Simulation summary

Formula	Space group	Case	Theory	Remark	Debye temperature (elastic) [K]
YScC₃N₆	Cm, #8	1 + 1 superlattice	PET-OMAD-S (machine-learned potential)	-	552.3
Ti2SiGe	Pmc21	1 + 1 superlattice	MACE-MPA-0 (machine-learned potential)	-	512.1
Sc3Ru2Fe	Cmmm	-	PET-OMat-S (machine-learned potential)	-	317.2
YNi₂SiGe	Pma2, #28	2 + 2 superlattice	DFT-PBEsol	-	420.0
LaAuAlGa₂ intermetallic	Imm2, #44	-	MACE-MPA-0 (machine-learned potential)	-	267.7
Fe2Co2Al3Si	P4mm	2 + 2 superlattice	MACE-MPA-0 (machine-learned potential)	-	635.9
Nb₅Cr intermetallic	Cmmm, #65	-	MACE-MPA-0 (machine-learned potential)	-	245.4
Ni4CuAgPb2	Pmm2	1 + 1 superlattice	MACE-MPA-0 (machine-learned potential)	-	217.2
ScRuGa intermetallic	Imma, #74	-	DFT-PBEsol	-	382.2
VIr₂ intermetallic	C2/m, #12	-	PET-OMAD-S (machine-learned potential)	-	385.4
PbSi5	P21/m	-	PET-OMat-S (machine-learned potential)	-	367.1
Ta₆FeRu intermetallic	Amm2, #38	1 + 1 superlattice	PET-OMat-S (machine-learned potential)	-	269.4
tungsten manganese oxide (WMnO₄)	Cmcm, #63	-	MACE-MPA-0 (machine-learned potential)	not the ground state	279.6
LuIrAl₂ intermetallic	Cmcm, #63	-	MACE-MPA-0 (machine-learned potential)	-	270.4
hafnium silver mercury nitride (Hf₄AgHgN₂)	P-6m2, #187	1 + 1 superlattice	PET-OMAD-S (machine-learned potential)	-	287.5
MgCuAgSnTe₄	P222, #16	1 + 1 superlattice	PET-MAD-S 1.6 (machine-learned potential)	-	175.2
indium gallium phosphide (InGaP₂)	P3m1, #156	1 + 1 superlattice	DFT-PBEsol	-	346.2
MnCo₃Al₂Ga₂ intermetallic	P4mm, #99	2 + 2 superlattice	PET-OMat-S (machine-learned potential)	-	462.3
wolframite-type GaNbO₄	-	-	MACE-MPA-0 (machine-learned potential)	-	495.4
LiHg2InSe2S2	C2	1 + 1 superlattice	MACE-MPA-0 (machine-learned potential)	-	178.0
Ni₄In₃Sn₃ intermetallic	P2/c, #13	2 + 2 superlattice	DFT-PBEsol	-	265.4
Y₄GePTe₂	Cmmm, #65	-	PET-MAD-S 1.6 (machine-learned potential)	-	297.2
MgCdHg2Se4	Pmm2	-	PET-OMAD-S (machine-learned potential)	-	161.7
Ni₂GaSiGe₂	P1, #1	-	PET-OMat-S (machine-learned potential)	-	413.5